gas-phase dissociation MnCp(CO)(SMe2) → Mn(CO)(SMe2) + Cp by B2GP-PLYP-D3(BJ)//ωB97X-D3(BJ) (remark: not checked against measurements; spin-contaminated) -> bond dissociation energy at 0 K 4.03 eV
gas-phase dissociation Pt(CO)3(PMe3) → Pt(CO)3 + PMe3 by ωB97M-V//ωB97X-D3(BJ) (remark: not checked against measurements) -> bond dissociation energy at 0 K 1.20 eV
gas-phase dissociation La(SMe)3 → La(SMe)2 + SMe by CCSD(T)//ωB97X-D3(BJ) (remark: not checked against measurements) -> bond dissociation energy at 0 K 3.84 eV
gas-phase dissociation SiMe2(OtBu) → SiMe2 + OtBu by CCSD(T)//ωB97X-D3(BJ) (remark: not checked against measurements) -> bond dissociation energy at 0 K 3.84 eV
gas-phase dissociation YCl2(NMe2) → YCl2 + NMe2 by r²SCAN-D4//ωB97X-D3(BJ) (remark: not checked against measurements) -> bond dissociation energy at 0 K 3.61 eV
gas-phase dissociation GeMe3(dmp) → GeMe3 + dmp, dmp: 3-dimethylaminopropyl by PBE0-D3(BJ)//ωB97X-D3(BJ) (remark: not checked against measurements) -> bond dissociation energy at 0 K 3.20 eV
gas-phase dissociation Mo(CO)5(SMe2) → Mo(CO)5 + Me2S by B2GP-PLYP-D3(BJ)//ωB97X-D3(BJ) (remark: not checked against measurements) -> bond dissociation energy at 0 K 1.59 eV
gas-phase dissociation SiI(NMe2)2 → SiI(NMe2) + NMe2 by CCSD(T)//ωB97X-D3(BJ) (remark: not checked against measurements) -> bond dissociation energy at 0 K 2.03 eV
gas-phase dissociation PtMe2(PMe3) → PtMe2 + PMe3 by B2GP-PLYP-D3(BJ)//ωB97X-D3(BJ) (remark: not checked against measurements) -> bond dissociation energy at 0 K 1.88 eV
mono-pyridine adduct NbCl5(py) dissociating in the gas phase to NbCl5 and free pyridine, py: pyridine by B2GP-PLYP-D3(BJ)//ωB97X-D3(BJ) (remark: not checked against measurements) -> bond dissociation energy at 0 K 1.26 eV
dissociation of gaseous TaF4(OH) into TaF4 and OH by CCSD(T)//ωB97X-D3(BJ) (remark: not checked against measurements) -> bond dissociation energy at 0 K 5.02 eV
the gas-phase dissociation Sn(Me-amd)2 → Sn(Me-amd) + Me-amd, Me-amd: N,N'-dimethylacetamidinato by PBE0-D3(BJ)//ωB97X-D3(BJ) (remark: not checked against measurements) -> bond dissociation energy at 0 K 2.97 eV
gas-phase dissociation AlMe2(NC4H8) → AlMe(NC4H8) + CH3, ligand: pyrrolidino by B2GP-PLYP-D3(BJ)//ωB97X-D3(BJ) (remark: not checked against measurements) -> bond dissociation energy at 0 K 3.50 eV
the gas-phase dissociation MgPh2 → MgPh + Ph by r²SCAN-D4//ωB97X-D3(BJ) (remark: not checked against measurements) -> bond dissociation energy at 0 K 2.75 eV
the gas-phase dissociation Pd(NH2)(hfac) → Pd(NH2) + hfac, hfac: hexafluoroacetylacetonato by PBE0-D3(BJ)//ωB97X-D3(BJ) (remark: not checked against measurements) -> bond dissociation energy at 0 K 3.17 eV
gas-phase dissociation MgCp(SiMe3) → MgCp + SiMe3 by r²SCAN-D4//ωB97X-D3(BJ) (remark: not checked against measurements) -> bond dissociation energy at 0 K 2.22 eV